[PBEsol] TaVC2 (R-3m): shear modulus = 232 GPa, Young's modulus = 563 GPa
[r2SCAN] Sr2Bi (No. 129): shear modulus = 21 GPa, Young's modulus = 50 GPa
[r2SCAN] Al (No. 164): shear modulus = 26 GPa, Young's modulus = 69 GPa; vs experiment: Al (Fm-3m): shear modulus 27 GPa (99.5% pure), Young's modulus 70 GPa (bulk)
[r2SCAN] ThV2SiCP (P4/mmm): shear modulus = 125 GPa, Young's modulus = 304 GPa